First-principles data

| compound | system | method | remark | result |
|---|---|---|---|---|
| aqueous cleavage of the Si-O bond of Si(OSi(OH)3)2F-OSi(OH)3 (a cluster model of SiO2) by HF | 3 further explicit waters, etchant at 1 mol/L, associative path | r2SCAN-D4/SMD//B3LYP-D4 | this method missed its lab check | overall free-energy barrier ΔG‡ (25 °C, largest climb from the reactants or any earlier minimum) 47.2 kJ mol⁻¹; log10 of the per-bond transition state theory rate in s⁻¹ at 25 °C in 1 M etchant 4.5 |
| the aqueous cleavage of the Ga-N bond of Ga(OH)2(H2O)-NHGa(OH)2(H2O) (a cluster model of GaN) by H2O2 (keeping its O-O bond) | 3 further explicit waters, etchant at 1 mol/L, a path on which the metal first binds the new group | ωB97M-V/C-PCM//B3LYP-D4 | this method missed its lab check; the metal has fewer neighbors than in many solids, so may react far more easily than its film; the metal may hold too few waters; ωB97M-V's barriers on metals are below measured ones; forms with a further bridge, which can be much lower, were left out | overall free-energy barrier ΔG‡ (25 °C, largest climb from the reactants or any earlier minimum) 57.7 kJ mol⁻¹; log10 of the per-bond transition state theory rate in s⁻¹ at 25 °C in 1 M etchant 2.7 |
| Zr–N bond-breaking reaction of ZrF3-NHZr(OH)3 (a cluster representing an oxidized zirconium nitride surface) with F⁻ in water | 3 further explicit waters, etchant at 1 mol/L, a path on which the metal first binds the new group | ωB97M-V/C-PCM//B3LYP-D4 | this method missed its lab check; the metal has fewer neighbors than in many solids, so may react far more easily than its film; the metal may hold too few waters; ωB97M-V's barriers on metals are below measured ones; forms with a further bridge, which can be much lower, were left out | overall free-energy barrier ΔG‡ (25 °C, largest climb from the reactants or any earlier minimum) 103.8 kJ mol⁻¹; log10 of the per-bond transition state theory rate in s⁻¹ at 25 °C in 1 M etchant -5.4 |
| wet-etch reaction in which aqueous F⁻ breaks the Ge-H bond of a Ge(SiH3)3-H cluster modeling SiGe | 3 further explicit waters, etchant at 1 mol/L, an alternative to the lowest path found, direct path with no adduct | PBE0-D3(BJ)/SMD//B3LYP-D4 | this method missed its lab check; ωB97M-V's barriers for Ge and SiGe are far above those from measured etch rates | overall free-energy barrier ΔG‡ (25 °C, largest climb from the reactants or any earlier minimum) 187.2 kJ mol⁻¹ |
| the aqueous cleavage of the Si-N bond of Si(NH2)3-NHSiH3 (a cluster model of silicon nitride) by HF2⁻ | 3 further explicit waters, etchant at 1 mol/L, associative path | LC-ωPBE-D3(BJ)/SMD//B3LYP-D4 | this method missed its lab check; probably overstates the barrier, as another protonated group would leave first; ωB97M-V's Si-N barriers are far below those from measured etch rates | overall free-energy barrier ΔG‡ (25 °C, largest climb from the reactants or any earlier minimum) 59.6 kJ mol⁻¹; log10 of the per-bond transition state theory rate in s⁻¹ at 25 °C in 1 M etchant 2.4 |
| aqueous oxidation of the Si-Si bond of SiH3-SiH3 (a cluster model of silicon) by peracetic acid | 3 further explicit waters, etchant at 1 mol/L, one-step oxidation | DLPNO-CCSD(T)/CBS//B3LYP-D4 plus ωB97M-V/SMD solvation | this method missed its lab check | overall free-energy barrier ΔG‡ (25 °C, largest climb from the reactants or any earlier minimum) 115.1 kJ mol⁻¹; log10 of the per-bond transition state theory rate in s⁻¹ at 25 °C in 1 M etchant -7.4 |
| reaction of Si(OH)F2-H with F⁻ in water that breaks the Si–H bond | 3 further explicit waters, etchant at 1 mol/L, an alternative to the lowest path found, associative path | PBE0-D3(BJ)/SMD//B3LYP-D4 | this method missed its lab check | overall free-energy barrier ΔG‡ (25 °C, largest climb from the reactants or any earlier minimum) 92.6 kJ mol⁻¹ |
| cleavage of the Si–Si bond in the Si cluster model SiH(SiH3)(OH)-SiH3 by aqueous OH⁻ | 3 further explicit waters, etchant at 1 mol/L, associative path | ωB97M-V/C-PCM//B3LYP-D4 | this method missed its lab check | overall free-energy barrier ΔG‡ (25 °C, largest climb from the reactants or any earlier minimum) 49.7 kJ mol⁻¹; log10 of the per-bond transition state theory rate in s⁻¹ at 25 °C in 1 M etchant 4.1 |
| HF2⁻-mediated Ge–Si bond scission in the SiGe model cluster Ge(SiH3)(OH)2-SiH3 in water | 1 further explicit water, etchant at 1 mol/L, associative path | DLPNO-CCSD(T)/CBS//B3LYP-D4 plus ωB97M-V/SMD solvation | this method missed its lab check; rough, as its top isn't a saddle; with so few waters the separated reactants lie too high, so the etchant seems too reactive; ωB97M-V's barriers for Ge and SiGe are far above those from measured etch rates | overall free-energy barrier ΔG‡ (25 °C, largest climb from the reactants or any earlier minimum) 139.7 kJ mol⁻¹; log10 of the per-bond transition state theory rate in s⁻¹ at 25 °C in 1 M etchant -11.7 |
| cleavage of the Si–O bond in the Zr silicate model cluster Si(OH)3-OZr(OH)3 by aqueous H3PO4 | 3 further explicit waters, etchant at 1 mol/L, associative path | ωB97M-V/SMD//B3LYP-D4 | this method missed its lab check; the metal has fewer neighbors than in many solids, so may react far more easily than its film; the metal may hold too few waters; forms with a further bridge, which can be much lower, were left out | overall free-energy barrier ΔG‡ (25 °C, largest climb from the reactants or any earlier minimum) 68.7 kJ mol⁻¹; log10 of the per-bond transition state theory rate in s⁻¹ at 25 °C in 1 M etchant 0.8 |
| wet-etch step in which H2SO4 in water breaks the Si-O bond of the SiO2 cluster model SiF3-OSiH3 | 3 further explicit waters, etchant at 1 mol/L, its parts already together, associative path | ωB97M-V/C-PCM//B3LYP-D4 | this method missed its lab check | overall free-energy barrier ΔG‡ (25 °C, largest climb from the reactants or any earlier minimum) 67.0 kJ mol⁻¹; log10 of the pseudo-first-order Eyring rate constant per bond in s⁻¹ at 25 °C and 1 mol/L preassociated etchant 1.1 |
| the aqueous cleavage of the Si-N bond of Si(NH2)2-NH in the ring Si(NH2)2NH(SiH2NH) (a cluster model of silicon nitride) by water (helped by H3PO4) | 3 further explicit waters, etchant at 1 mol/L, associative path | PBE0-D3(BJ)/SMD//B3LYP-D4 | this method missed its lab check; probably overstates the barrier, as another protonated group would leave first; another path, with a much lower barrier, may be taken instead; ωB97M-V's Si-N barriers are far below those from measured etch rates | overall free-energy barrier ΔG‡ (25 °C, largest climb from the reactants or any earlier minimum) 84.1 kJ mol⁻¹; log10 of the per-bond transition state theory rate in s⁻¹ at 25 °C in 1 M etchant -1.9 |